Compound, Space group, Method, Mean electron mass [m_e]
Mg2GeO4, P-3m1, PBE+U, 0.37